Computed values

Crystal; Symmetry; Functional; Mean Bader charge (Nb) [e]; Mean Bader charge (Mo) [e]; Mean Bader charge (Rh) [e]
Nb₅Mo₄Rh; P4/mmm; r2SCAN; 0.71; -0.58; -1.22